Calculated properties

According to r2SCAN, hexagonal BiAgCa in No. 194 (r2SCAN structure) (remark: without dispersion, so weakly bound layers or chains may lie too far apart; its Fermi surface is small, so slight doping could change this greatly) has a product of bulk resistivity and electron mean free path for current along a, with constant mean free path of 348 ×10⁻¹⁶ Ω m², a c-axis ρ₀λ figure of merit in the constant-mean-free-path approximation of 1130 ×10⁻¹⁶ Ω m² and a ρ·λ (constant-MFP model, with ρ taken as 3/Tr σ) of 453 ×10⁻¹⁶ Ω m². At the r²SCAN + SOC level, Pd2Be in I4/mmm (r2SCAN structure) shows an average carrier speed at the Fermi level of 9.38 ×10⁵ m/s. According to ωB97M-V//ωB97X-D3(BJ), gaseous In(NH2)3 (name: triamidoindium) (remark: not checked against measurements) has a vertical ionization energy of 9.12 eV, a first adiabatic ionization energy of 8.41 eV, an AEA of 0.46 eV and an anion vertical electron detachment energy (VEDE) of 1.36 eV. At the harmonic transition-state theory on r²SCAN+rVV10//rev-vdW-DF2 level, CH₃NH₂* → CH₂NH₂* + H* on Ni(111) (remark: the same calculation in rev-vdW-DF2 missed its lab check on barriers) shows a log10 of the forward rate constant in s⁻¹ at 200 °C of 4.2, a log10 of the forward rate constant in s⁻¹ at 300 °C of 5.6, a log10 of the forward rate constant in s⁻¹ at 400 °C of 6.6, a log₁₀(k_−1/s⁻¹), reverse step, per site with θ = 1 for each reacting adsorbate, T = 300 °C of 6.6 and a log10 of the reactive sticking coefficient at 300 °C of -0.8. At the r²SCAN+rVV10//rev-vdW-DF2 level, the reaction Rh(EtCp)(chd)* + O* → Rh(cyclo[C(CHCH3)CHCHCHCH])(chd)* + OH* on Rh(111) (chd: 1,3-cyclohexadiene) (remark: this method puts whole depositions too far uphill; the slab's lower magnetic state isn't used) shows a reaction energy with each species adsorbed separately of -2.14 eV. According to r²SCAN+rVV10 with HSE06 band edges + a hydrogenic model with r²SCAN's band mass, lithium incorporated on the zinc sublattice in zinc-blende ZnTe (in the growth that favours it most, with chemical potentials relative to the elements of -1.77 eV for Li and -1.07 eV for Zn) (remark: not checked against measurements) has an E_f(q = 0, EF = E_VBM) of 0.93 eV. According to RPBE on r²SCAN geometries, Si migration by the vacancy mechanism in TiAl3 in I4/mmm (on Al's site, paired with a vacancy of Al) (remark: the same calculation in r2SCAN missed its lab check; an upper bound) has an activation energy for diffusion with a frozen-in vacancy concentration of 0.86 eV. According to r²SCAN on r²SCAN+rVV10 geometries, intact adsorbed O2 on Ir(111) with a quarter monolayer of O adsorbed at fcc hollows in a (2×2) pattern (coverage 0.98 per nm²) has a surface work function in the presence of the adsorbate of 5.96 eV. At the optB88-vdW//r²SCAN+rVV10 level, the reaction Hacac → acac* + H* (by O-H scission; Hacac = acetylacetone (enol)) on Cu(111) (clean surface) (0.88 nm² cell) (remark: r2SCAN+rVV10 missed its lab check on barriers) shows an activation energy from the adsorbed state of 1.11 eV and a transition-state energy relative to the separated reactants of 0.42 eV. At the r²SCAN with HSE06 band edges level, Co on C's site in 4H-SiC in P63mc (on the 2a site with 4 Si neighbours at a mean 1.89 Å, in the growth that favours it most, with chemical potentials relative to the elements of -0.4 eV for Co and 0 eV for C) (remark: not checked against measurements) shows an E_f(q = +2, EF = E_VBM) of 2.86 eV, an E_f(q = +1, EF = E_VBM) of 3.38 eV, an E_f(q = 0, EF = E_VBM) of 5.76 eV, an E_f(q = -1, EF = E_VBM) of 8.36 eV, an E_f(q = -2, EF = E_VBM) of 12.08 eV and a ΔHf (EF = E_VBM + Eg/2) of 4.95 eV. According to PBEsol, Ruddlesden-Popper Sr2TiO4 with 1 Pb for Sr in 4 formula units (stress-free, space group Cm, the ideal Ruddlesden-Popper cell's axes a ≤ b) (remark: the same calculation in r2SCAN+rVV10 missed its lab check; the cell is polar, so this may be a frozen ferroelectric's response) has a polar soft-mode frequency ωSM along a of 119 cm^-1, an ω_soft (E ∥ b) of 121 cm^-1, a c-axis soft-mode frequency of 203 cm^-1, a soft-mode fraction of the ionic dielectric constant along a of 0.14, a ratio of the soft-mode dielectric strength to the ionic permittivity along b of 0.33 and a relative weight of the soft mode in the phonon part of the permittivity (E ∥ c) of 0.21. According to DD-r²SCAN, an oxygen vacancy defect complexed with hafnium incorporated on the silicon sublattice in quartz (SiO₂) in No. 154 (net spin 0 μB at charge +2 and 1 μB at charge +1, in a metastable form at charge +2) (remark: one charge is never the lowest (negative U); one vibration describes it poorly; such barriers missed their lab check, and real ones can be far lower) has a hole capture barrier Eb (classical, CCD, initial charge state q = +1) of 0.11 eV. According to r²SCAN+rVV10, the reaction O-H* + MoCl5 → O-MoCl4* + HCl at a full inhibitor layer of CF3C2H4SH (bound by CF3C2H4SH + OH* → C3H4SF3* + H2O; 2.7 per nm²) on amorphous Al₂O₃ surface bearing 7.2 OH groups per nm² (1.11 nm² cell) (remark: not checked against measurements; one patch of a glass that a learned potential made; other bonds change too; the slab has a lower form) has an E(separated products) − E(separated reactants) of -0.38 eV. At the HSE06 level, half-Heusler MgCuSb in F-43m (r2SCAN structure) shows an average carrier speed at the Fermi level of 6.24 ×10⁵ m/s. At the LAK level, LuHCl in R-3m (r2SCAN structure) (remark: without dispersion, so weakly bound layers or chains may lie too far apart) shows an average carrier speed at the Fermi level of 4.02 ×10⁵ m/s. At the harmonic transition-state theory on rev-vdW-DF2 level, the elementary step *RhCl₃ + *H → *RhCl₂ + *HCl on the Si-terminated RhSi(011) surface (MnP structure, b < a < c) (remark: this method missed its lab check on barriers; the saddle is only one stage's, and another may be higher; DFT didn't follow the whole path) shows a log10 of the forward rate constant in s⁻¹ at 200 °C, per site at unit coverages of 5.6, a log10 of the forward rate constant in s⁻¹ at 300 °C, per site at unit coverages of 7.0, a log10 of the forward rate constant in s⁻¹ at 400 °C, per site at unit coverages of 8.0 and a log₁₀(k_−1/s⁻¹), reverse step, per site with θ = 1 for each reacting adsorbate, T = 300 °C of 9.4. At the CCSD(T)//PBE0-D3(BJ) level, the gas-phase reaction cyclo[C(CH3)CH2CH2CH2CH] → MeCpH + H2 (MeCpH: 1-methylcyclopentadiene) (remark: not checked against measurements) shows a heat of reaction, ΔH, at 298 K of 103.4 kJ/mol. At the rev-vdW-DF2 level, a Rh adatom on bare InAs(110) (remark: the same calculation in r2SCAN+rVV10 missed its lab check on metal adatoms; the adatom is metastable, as it's lower once it enters or rearranges the surface; it lies within the top layers, so is no ordinary adatom) shows an adatom adsorption energy E_ads (gas-phase atom as zero, negative if bound) of -4.545 eV. According to optB88-vdW//r²SCAN+rVV10, the reaction MoO2Cl2 → MoO2Cl* + Cl* at a full inhibitor layer of 1-hexyne (bound by BuCCH → C6H9* + ½ H2; 5.9 per nm²), less one molecule per cell, on bare Mo(110) (1.54 nm² cell) (remark: not checked against measurements) has an energy of the adsorbed products relative to the separated reactants of -2.91 eV. According to r2SCAN, InP (F-43m) at a substitutional Cd doping level of 3.1×10²⁰ cm⁻³ (In-site dopant fraction x = 1.56%) (periodic array of neutral dopants, at the undoped r2SCAN+rVV10 lattice, no spin-orbit coupling) (remark: the same calculation in HSE06 missed its lab check) has an increase in the optical gap ΔEg,opt of 0.187 eV, an optical effective mass of holes m*_opt of 0.515 m0 and a bare plasma energy of 0.906 eV. At the ωB97M-V//ωB97X-D3(BJ) level, gaseous NbOF2 (name: difluorooxoniobium) shows a weight of Nb-centered 4d orbitals in the relaxed anion's excess-electron orbital of 57 %, a weight of Nb-centered 5s orbitals in the relaxed anion's excess-electron orbital of 38 % and an rms radius of the added electron's orbital at the anion equilibrium geometry of 1.8 Å. According to PBEsol, Hf_Si-V_Si pair in orthorhombic HfSi₂ in No. 63 (remark: the same calculation in r2SCAN missed its lab check on diffusion in compounds) has an E_f,eff (300 °C, stoichiometric composition) of 3.85 eV. According to r²SCAN ΔSCF, an O atom (neighbours Ga at 1.82 Å (which has 4 O), Zn at 2.04 Å (5 O), In at 2.20 Å (6 O)) in amorphous In-Ga-Zn oxide (In:Ga:Zn = 2:2:1) (defect-free, quenched sample 1) (remark: not checked against measurements; a learned potential made the glass) has a XPS chemical shift ΔEb of the O 1s level relative to its mean in the defect-free film of 0.24 eV. According to ωB97M-V//ωB97X-D3(BJ), gaseous SnMe2(O2CH) (name: (formato)dimethyltin) (remark: not checked against measurements) has a first adiabatic ionization energy of 6.13 eV. At the r²SCAN + SOC + Boltzmann transport with a constant mean free path level, L21 AlTaNi₂ (r2SCAN structure) (remark: the same calculation in r2SCAN missed its lab check; the lattice has imaginary phonons at 295 K in one or more functionals) shows a nH(295 K) from the magnitude of the mean Hall coefficient of 2.24 ×10²² cm⁻³ and a carrier Hall mobility normalised to a mean free path of 1 nm at 295 K of 2.33 cm²/Vs. At the r2SCAN level, an O atom (bonded to 3 In and 1 Zn; 3.90 Å from the defect) at an O vacancy holding two H (charge 0; as two H on metals; the missing O was bonded to 4 In and 1 Zn; nearest metals Zn at 1.7 Å, In at 2.4 Å, In at 2.6 Å, In at 2.7 Å and In at 2.7 Å) in amorphous ternary oxide containing indium and zinc in a mole ratio of 5 to 1 (remark: such values missed their lab check; a learned potential made the glass) shows a ¹⁷O quadrupole coupling constant (C_Q) of -3.26 MHz and a η (EFG) of 0.61. At the HSE06 on r²SCAN geometries level, a Ga atom (neighbours O at 1.84, 1.85 and 1.93 Å; nearest metal Zn at 2.99 Å; 1.85 Å from the defect) with the most spin in its sphere at an O vacancy (charge +1; the missing O was bonded to 2 Ga and 2 Zn; nearest metals Ga at 1.8 Å, Zn at 1.9 Å, Ga at 2.4 Å, Zn at 2.4 Å and Ga at 3.5 Å) in amorphous In-Ga-Zn oxide (In:Ga:Zn = 1:3:6) (remark: not checked against measurements; a learned potential made the glass; this method's Ga and In couplings were 30 to 70% too small in two measured radicals; the isotropic part lacks core polarization; this form is never the stable one in HSE06) shows a ⁶⁹Ga isotropic hyperfine coupling constant of 2562 MHz, a ⁶⁹Ga principal hyperfine coupling (smallest in magnitude) of 2486 MHz, a principal value of A(⁶⁹Ga) with the second-largest magnitude of 2487 MHz and a ⁶⁹Ga hyperfine tensor eigenvalue of greatest magnitude of 2714 MHz. At the r²SCAN-D4//ωB97X-D3(BJ) level, the process e⁻ + YH₂(NH₂) → YH₂ + NH₂⁻ (dissociative attachment, gas phase) (remark: not checked against measurements) shows a thermodynamic threshold (T = 0 K) of 3.65 eV. At the r2SCAN level, single missing O atom in a stack of amorphous Al₂O₃ between two Ru(0001) electrodes (7.1 Å from the electrode's outer plane at interface 1, in the amorphous Al2O3, at a site bonded to 3 Al, 10.5×10¹³ per cm²) (remark: one site in one model; the charge is unsure) shows a q at EF of the electrode of 2 e. According to HSE06+rVV10 on r²SCAN+rVV10 geometries, one Y atom on a free-standing trigonal-prismatic (1H) MoS₂ monolayer with two adjacent S top-bottom pairs missing (remark: the same calculation in r2SCAN+rVV10 missed its lab check; a lower state that displaces an atom of the sheet isn't counted) has an adsorption energy at the most stable site, relative to the isolated atom (positive = bound) of 6.56 eV and an energy of the most strongly bound site measured from the adatom state on the pristine sheet of -3.97 eV. At the rev-vdW-DF2//r²SCAN+rVV10 level, the etch reaction MgCl2(s) + 2 CH3OH(g) → Mg(OCH3)2(g) + 2 HCl(g) of bulk MgCl2 in R-3m (remark: only r2SCAN+rVV10 has a lab check's verdict) shows an energy change of the overall reaction per etched atom of 4.04 eV. According to r²SCAN+rVV10, an isolated slab with 8 metal-atom layers built from bulk P42/nmc ZrO₂ in the (100) orientation (indexed on a 3.6 × 3.6 × 5.2 Å cell, with 3 × (O added as a peroxide) on each face per 37 Å² cell) (remark: not checked against measurements) has a total energy of the corresponding bulk phase relative to the bulk m-phase (P21/c) of 60.9 meV per cation.